DFT results

AM05 run on Zr3GeSi2N8 [Pm] (remark: doubtful: it includes the strain energy of another functional's geometry) finished: formation energy = -0.97 eV/atom
MS2 run on ZrInC2 [P2/m] (remark: doubtful: it includes the strain energy of another functional's geometry) finished: formation energy = 0.40 eV/atom
DFT (r2SCAN) run on BeSiP2 [R3m] (remark: doubtful: it includes the strain energy of another functional's geometry) finished: formation energy = -0.37 eV/atom
DFT (r2SCAN) run on RuIr3O8 [C2/m] finished: formation energy = -1.02 eV/atom
PET-OMat-S (machine-learned potential) run on ordered Cd0.5Zn0.5Cl2 [C2/m] (remark: doubtful: it includes the strain energy of another functional's geometry) finished: formation energy = -1.25 eV/atom
DFT-LDA run on Mg6Se2STe3 [P-62m] (remark: doubtful: it includes the strain energy of another functional's geometry) finished: formation energy = -1.05 eV/atom
PBEsol+D3(BJ) run on Ga4Al2P5As [Cm] (remark: doubtful: it includes the strain energy of another functional's geometry) finished: formation energy = -0.37 eV/atom
MACE-MPA-0 (machine-learned potential) run on nisbite (nickel diantimonide) finished: formation energy = -0.21 eV/atom [measured: formation enthalpy -74.1 kJ/mol (ε)]